Simulation summary

## amorphous Al2O3 on amorphous InGaZnO4, interstitial O (charge -2; 6.4 Å into the amorphous InGaZnO4 from the interface; nearest its centre are O at 0.0 Å, Ga at 1.9 Å and In at 2.1 Å) in a stack
PBEsol on HSE06 geometries results
remark: atoms' shifts narrowly missed their lab check; one small model of the interface; includes a wider rearrangement of the stack
initial-state O 1s binding-energy shift caused by the defect (one atom 2.7 Å from the defect's centre, the lower in value of 2 sorts there): -0.66 eV
initial-state O 1s binding-energy shift caused by the defect (one atom 2.7 Å from the defect's centre, the higher in value of 2 sorts there): -0.28 eV
initial-state O 1s binding-energy shift caused by the defect (one atom 2.8 Å from the defect's centre): -0.43 eV
initial-state O 1s binding-energy shift caused by the defect (one atom 2.9 Å from the defect's centre, the lower in value of 2 sorts there): -0.70 eV
initial-state O 1s binding-energy shift caused by the defect (one atom 2.9 Å from the defect's centre, the higher in value of 2 sorts there): -0.06 eV
initial-state O 1s binding-energy shift caused by the defect (mean over 2 atoms 3.1 Å from the defect's centre): -0.39 eV

## nitrided SiO2 on the polar faces of 4H-SiC, interstitial H (charge -1; 2.1 Å into the amorphous SiO2 from the interface at the Si face (0001) of 4H-SiC; nearest its centre are H at 0.0 Å, Si at 1.5 Å and H at 1.9 Å) in a stack
PBEsol on HSE06 geometries results
remark: atoms' shifts narrowly missed their lab check; one small model of the interface
initial-state O 1s binding-energy shift caused by the defect (one atom 3.6 Å from the defect's centre): -0.43 eV
initial-state C 1s binding-energy shift caused by the defect (one atom 3.7 Å from the defect's centre): -0.51 eV
initial-state Si 2p binding-energy shift caused by the defect (one atom 3.8 Å from the defect's centre): -0.40 eV

## monoclinic HfO2(001) on amorphous SiO2, O vacancy (charge +2; 4.9 Å into the amorphous SiO2 from the interface; nearest its centre are O at 2.1 Å, Si at 2.2 Å and Si at 2.3 Å) in a stack
PBEsol on HSE06 geometries results
remark: atoms' shifts narrowly missed their lab check; one small model of the interface
initial-state O 1s binding-energy shift caused by the defect (one atom 3.7 Å from the defect's centre, the lower in value of 2 sorts there): 0.79 eV
initial-state O 1s binding-energy shift caused by the defect (one atom 3.7 Å from the defect's centre, the higher in value of 2 sorts there): 1.04 eV
initial-state O 1s binding-energy shift caused by the defect (one atom 3.8 Å from the defect's centre): 1.29 eV
initial-state Si 2p binding-energy shift caused by the defect (one atom 3.9 Å from the defect's centre): 0.65 eV
initial-state Si 2p binding-energy shift caused by the defect (one atom 4.0 Å from the defect's centre): 1.82 eV